transition-state theory on optB88-vdW//r2SCAN+rVV10 (no better than guessing on published processes) predicts that the initial uptake of bis(ethylcyclopentadienyl)ruthenium with no inhibitor on bare Ru(0001) versus hydroxylated wurtzite ZnO(0001), with 5.6 bridging OH per nm² (p_precursor = 10 Pa) (remark: r2SCAN+rVV10 missed its lab check on sticking probabilities; first steps on ideal surfaces, not a film's selectivity; the limits are for a further step that takes 1 s or no time; this approach missed its lab check on selectivity; uptake on Ru(0001) may be too high; uptake on ZnO may be too high) has a minimum log10 ratio of the uptake rate on Ru(0001) to that on ZnO at 250 °C of 8.4, a minimum log10 ratio of the uptake rate on Ru(0001) to that on ZnO at 350 °C of 7.7, an upper estimate of log10 of the uptake rate on Ru(0001) relative to ZnO at 250 °C of 10.0 and an upper estimate of log10 of the uptake rate on Ru(0001) relative to ZnO at 350 °C of 9.7.